Computed values

Crystal & Case & Theory & Remark & Quadrupole coupling C_Q of ⁶⁷Zn [MHz] & Field-gradient asymmetry η \\
\hline
amorphous InGaZnO₄ & Zn atom (neighbours O at 2.00, 2.12, 2.14 and 2.15 Å; H at 1.72 Å; nearest metal In at 3.07 Å; 1.72 Å from the defect) at an O vacancy holding two H (charge +2; as one H on metal and a hydroxyl; the missing O was bonded to 2 Ga and 1 Zn; nearest metals Ga at 2.0 Å, Zn at 2.1 Å, Ga at 2.5 Å, Ga at 3.1 Å and In at 3.4 Å) & r²SCAN & such values missed their lab check; a learned potential made the glass & 17.4 & 0.67 \\